When CoRhPt4 (Cmmm) (1 + 1 superlattice) is calculated with r²SCAN, the density of states within about 0.4 eV of the Fermi level is 0.975 states/eV per atom, the spin polarisation near the Fermi level is -19.04 % and the largest spin moment on one atom is 2.301 μB.

When Mn₂CoIrPt₄ (P4/mmm) (2/2 SL) is calculated with GGA-PBEsol (remark: not the ground state), the volume is 13.7 Å³/atom.

When HfZrTiN (Cm) (1 + 1 superlattice) is calculated with r²SCAN, the density is 8.388 g/cm³, the mean distance to the nearest neighbour is 2.182 Å, the lattice constant a is 16.29 Å, the lattice constant b is 3.174 Å, the lattice constant c is 5.079 Å and the β of the conventional cell is 90.49 °.

We ran DFT-LDA on a two-dimensional (2D) nanosheet of SrH₂S₂ (bilayer, parallel stacking, H over Sr) and found that its electron affinity is 1.86 eV.